DFT results

Mn₄Co₃Ni(100) (No. 139), 10.0 Å film by r2SCAN → net spin moment 2.45 Bohr magnetons per atom
AmOCl(100) (No. 129), 9.9 Å film by r2SCAN → net spin moment 2.00 Bohr magnetons per atom
Pt₂PdNi₃ (No. 156) by WC → net spin moment 0.50 Bohr magnetons per atom
V₃SnSe₈ (No. 164) by LDA → net spin moment 0.23 Bohr magnetons per atom
florenskyite (TiFeP), (001) surface, 13.4 Å film by optB88-vdW → net spin moment 0.16 Bohr magnetons per atom
Hf₆MnP₂ (No. 189) by PBEsol → net spin moment 0.12 Bohr magnetons per atom
IrCoGa₂ (No. 123) by OFR2 → net spin moment 0.13 Bohr magnetons per atom
Ta₂Co₃Cu₃(010) (No. 8), 3.6 Å film by PBEsol → net spin moment 0.22 Bohr magnetons per atom
CrMnIrSi(110) (No. 216), 8.2 Å film by r2SCAN (remark: doubtful) → net spin moment 1.03 Bohr magnetons per atom
VCo3Ni3 (P63/m), (10-10) surface, 11.4 Å film by PBEsol → net spin moment 0.68 Bohr magnetons per atom
FeCo₂Ni(112̄0) (No. 160), 6.2 Å film by r2SCAN → net spin moment 1.87 Bohr magnetons per atom
Ru2RhCoAl4 (R3m), (11-20) surface, 4.2 Å film by LDA → net spin moment 0.24 Bohr magnetons per atom
VSnPt₂Se₈ (No. 12), atomically thin sheet, 1 layer by HSE06 → net spin moment 0.08 Bohr magnetons per atom
Ag₂MnCr₂S₆(010) (No. 12), 5.1 Å film by r2SCAN+rVV10 (remark: doubtful: the run may have ended in a false, metastable or unconverged electronic or spin state) → net spin moment 0.64 Bohr magnetons per atom
MnNiSe₂S₂ (No. 8) by rev-vdW-DF2 → net spin moment 0.40 Bohr magnetons per atom
KRhF₆ (No. 166) by BLYP → net spin moment 0.25 Bohr magnetons per atom
WFe₅Al₄(110) (No. 123), 8.1 Å film by r2SCAN → net spin moment 1.14 Bohr magnetons per atom
HfMn₂ (No. 194) by HSE03 (remark: doubtful) → net spin moment 0.88 Bohr magnetons per atom
Mg2MnGaN4 (Pmn21), (010) surface, 11.4 Å film by WC → net spin moment 0.25 Bohr magnetons per atom
ZnCuSn2O6 (R3) by HSEsol → net spin moment 0.10 Bohr magnetons per atom
Co₂Pd₂Ni₅ (No. 12) by rMS-RPBEl → net spin moment 0.88 Bohr magnetons per atom
Ca₂CuF₈(100) (No. 12), 4.4 Å film by GAM → net spin moment 0.09 Bohr magnetons per atom
CoNi₄Ag₃ (No. 65) by HSE06 → net spin moment 0.72 Bohr magnetons per atom
Ba₂Cu₂Cr₂Te₅S (No. 6) by HSE06 → net spin moment 0.50 Bohr magnetons per atom